Within r2SCAN+rVV10, C₁₀H₁₀Cl₂N₂ (space group C2/c, No. 15) is found to have a hole mass (at 12° from the normal to the bc plane) of 4.0 m_e, a hole mass (at 12° from c) of 32 m_e and a hole mass (along b) of 42 m_e.
Cu2 Ga1 Mn1 S4 (space group I-42m, No. 121) was studied in hybrid DFT (HSE06), where its theoretical band gap equals 0.00 eV.
Within DFT (r2SCAN), Ge4 Ir3 Pd1 Y2 (space group P-4m2, No. 115) is found to have a states at the Fermi level of 0.44 per eV per atom.
Co3 Fe5 (space group I4/mmm, No. 139) was studied in DFT (r2SCAN), where its bulk modulus equals 207 GPa.